crystal & symmetry & functional & remark & net spin moment [Bohr magnetons per atom] \\
\hline
PuRuB2 & Pnma & r²SCAN & - & 1.07 \\
monoclinic Pd$_8$Cu$_2$In & C2/m, no. 12 & r²SCAN & - & 0.00 \\
rhombohedral MgPtO$_3$ & R3c, no. 161 & r²SCAN & - & 0.00 \\
Mg2HgS3 & Fdd2 & r²SCAN+rVV10 & - & 0.00 \\
hexagonal YbIn$_2$ & P6$_3$/mmc, no. 194 & r²SCAN+rVV10 & - & 0.00 \\
Sc3SiN2 & P63/mmc & GGA-PBEsol & - & 0.00 \\
Sc2Mn3Ir & C2/m & r²SCAN & the magnetic order is undecided & 0.39 \\
monoclinic RuB$_{26}$N$_{27}$ & Cm, no. 8 & r²SCAN+rVV10 & the magnetic order is undecided & 0.02 \\
monoclinic Ca$_3$Au$_4$In$_7$ & C2/m, no. 12 & r²SCAN & - & 0.00 \\
rhombohedral Ta$_4$Os & R$\bar{3}$m, no. 166 & r²SCAN & - & 0.00 \\
AgGaTeSe & Cc & r²SCAN & - & 0.00 \\
orthorhombic MgScCrS$_4$ & Imma, no. 74 & r²SCAN & - & 0.00 \\
orthorhombic BiMg$_7$Ta$_{16}$O$_{48}$ & Fmmm, no. 69 & HSE & - & 0.00 \\
tetragonal Rb$_2$BaTa$_2$O$_7$ & I4/mmm, no. 139 & LDA & - & 0.00 \\
orthorhombic Th$_2$Cu$_3$ & Cmcm, no. 63 & r²SCAN & - & 0.00 \\
tetragonal Sc$_2$RuGa$_8$ & P4/mmm, no. 123 & r²SCAN & - & 0.00 \\
Rb4CaCl6 & R-3c & r²SCAN+rVV10 & - & 0.00 \\
rhombohedral Sc$_3$Ni$_2$ & R$\bar{3}$, no. 148 & r²SCAN & - & 0.00 \\
Zn3BeS4 & I-42m & HSE & - & 0.00 \\
cubic antiperovskite Sr$_3$AsN & - & r²SCAN & - & 0.00 \\
triclinic Cu$_9$Co$_3$B$_8$O$_{24}$ & P1, no. 1 & r²SCAN+U & - & 0.00 \\
monoclinic Zn$_2$Al$_2$S$_5$ & P2$_1$, no. 4 & HSE & - & 0.00 \\
rhombohedral Na$_3$SmBr$_6$ & R3, no. 146 & r²SCAN+rVV10 & 4f moments left out & 0.00 \\
Mo9Ni7P6 & P-1 & r²SCAN & - & 0.00 \\